According to r²SCAN, Na2YAcF8 (space group I-4m2) has an Y 4d orbital occupancy per atom of 0.9, a DOS-weighted average of E − E_VBM over occupied Y 4d states of -2.02 eV, an Ac 6d orbital occupancy per atom of 0.9, a DOS-weighted average of E − E_VBM over occupied Ac 6d states of -1.93 eV, an Ac 5f orbital occupancy per atom of 0.4 and a DOS-weighted average of E − E_VBM over occupied Ac 5f states of -1.32 eV.
Measurements on CoSbS (Pbca) find a density of 6.9 g/cm³ (parastibite, orthorhombic). At the r²SCAN level, paracostibite CoSbS shows an energy above the convex hull of 50 meV/atom, a cohesive energy of 3.73 eV/atom, a crystal density of 6.99 g cm⁻³ and a formation enthalpy with spin-orbit coupling of -0.319 eV/atom.
According to r2SCAN+rVV10, Tl₃Ce₃HfS₈ (space group R3̄m) has a formation energy per atom of -1.68 eV/atom.
According to r²SCAN, YPd2Au (space group P4/mmm) has a σ_abs/V for a small spherical nanoparticle in water at λ = 400–700 nm of 12 μm²/μm³ and a σ_abs/V for a small spherical nanoparticle in water at λ = 700–1350 nm of 3.4 μm²/μm³.
At the r²SCAN level, Ca₂PtAuAl₄ (space group Amm2) shows a ⟨ε_2^inter⟩ (800–2500 nm) of 27.
According to r2SCAN+rVV10, SrSnS₂ (space group P2₁/c) has a single-crystal elastic constant C44 of 19.4 GPa, a single-crystal elastic constant C55 of 11.5 GPa, a single-crystal elastic constant C66 of 12.6 GPa, a single-crystal elastic constant C15 of -2.0 GPa, a single-crystal elastic constant C25 of -0.6 GPa and a single-crystal elastic constant C35 of -11.4 GPa.
At the r²SCAN level, BaCaMg (space group Imma) shows a computed electronic band gap of 0.00 eV.
According to r²SCAN, Ba₃P₃N₇ (space group P2/c) has a single-crystal elastic constant C46 of -8.9 GPa.
At the r2SCAN+rVV10 level, ordered Mg₀.₅Hg₀.₅Se (space group Pmn2₁) shows a density-of-states mass of conduction electrons of 0.13 mₑ, a conduction-band effective DOS at 300 K of 1.1e+18 cm⁻³, a splitting between the lowest and second-lowest conduction bands of 1.14 eV, a m_h of 0.51 mₑ, a valence-band density-of-states effective mass of 0.85 mₑ and an effective valence band density of states (300 K) of 2e+19 cm⁻³.
At the r²SCAN level, Mg₄Ga₅Sn (space group P4/mmm) shows a reflectance at 450 nm of 85 %, a reflectance at 550 nm of 85 %, a reflectance at 633 nm of 83 % and a reflectance at 650 nm of 84 %.
At the r2SCAN+rVV10 level, C₂₆H₃₆NiO₄P₂ (space group P1̄) shows a density-of-states mass of conduction electrons of 4.9 mₑ, a conduction-band effective DOS at 300 K of 2.7e+20 cm⁻³, a CB1–CB2 separation within the CBM spin channel of 0.00 eV, an energy offset to the CBM of the other spin channel of 0.01 eV, a m_h of 15 mₑ and a valence-band density-of-states effective mass of 4.8 mₑ.
At the r²SCAN level, Li₅NbO₅ (space group C2/c) shows an electron effective mass along the b axis of 0.97 mₑ, a m_e* at 2° from the ab-plane normal of 1.1 mₑ and an electron m* at 2° relative to the a axis of 1.2 mₑ.
According to r²SCAN, FeNi₉Al₂ (space group P4/mmm) has a spontaneous magnetization of 0.64 T and a spin polarization of the density of states at the Fermi level of -47 %.
At the HSE level, RbYCoCl₆ (space group C2) shows a maximum absolute local magnetic moment on Co (atomic-sphere integration) of 2.70 Bohr magnetons.
According to r²SCAN, Rh₈SbTe₂ (space group Immm) has a minimum rhodium–tellurium bond distance d_min of 2.63 Å, a distance between nearest rhodium atoms of 2.73 Å and a minimum rhodium–antimony bond distance d_min of 2.74 Å.
According to r2SCAN+rVV10 shifted to the HSE06 gap, NaNdSeS (space group R3m) (remark: 4f levels left out) has a direct absorption onset at α = 1 μm⁻¹ of 3.45 eV, a computed absorption onset energy minus bandgap of 0.75 eV, a direct absorption onset at α = 10 μm⁻¹ of 3.51 eV, a direct contribution to the absorption coefficient at 589 nm of 0.00 per μm and an ideal solar conversion efficiency of a 0.5 micron thick PV cell without phonon-assisted absorption of 1.1 %.